When a neutral vacant Se site (site 4 of 6) in Hg4 Se6 Si1 in Cc (44-site supercell, all Δμ = 0 relative to the elemental phases) is calculated with rMS-RPBEl (remark: doubtful: it includes the strain energy of another functional's geometry), the energy of formation is 0.52 eV.
We ran r2SCAN on a Pt1 Ru6 Ta5(001) slab in Immm (6.3 Å slab) and found that its γ_surf is 2.95 J/m2.
When a B2 C1 Rh2 Sm1(100) slab in I4/mmm (3.8 Å slab) is calculated with PBEsol, the mean nearest-neighbour (NN) spacing is 1.841 angstrom, the slab thickness between the outermost nuclei is 1.865 angstrom and the shortest interatomic distance is 1.469 angstrom.
We ran r2SCAN on an Al1 Fe2 La1 O6(100) slab in Imm2 (8.4 Å slab) and found that its magnetic moment per atom is 1.00 μ_B/atom.